Simulation summary

Within r2SCAN, Rb3NpO4(OH)2·H2O [#14] is found to have a valence-band separation Ev1 − Ev2 of 0.00 eV.

Cs2SnGe3O9 [#176] was studied in r2SCAN, where its valence-band separation Ev1 − Ev2 equals 0.00 eV.

TlZnInS3 [P21/m] was studied in r2SCAN+rVV10, where its valence-band separation Ev1 − Ev2 equals 0.03 eV.

Within r2SCAN+rVV10, C28H22N4 [P-1] is found to have a valence-band separation Ev1 − Ev2 of 0.84 eV.